Simulation summary

TiNbInC [P-6m2], substitutional boron on the carbon site, 1 out of 8 | r2SCAN meta-GGA (remark: doubtful: it includes the strain energy of another functional's geometry) | substitution energy 0.81 eV
W₂MoTaN₄(11-20) slab [P3m1], 4.3 Å thick film | GGA-PBEsol | work function 4.31 eV
cobalt digermanide(10-10) slab [P-3m1], 7.9 Å thick film | GGA-PBE | surface energy 0.73 J/m²
Ga₃AsSb₂ [Imm2] | GGA-PBEsol | formation energy -0.18 eV per atom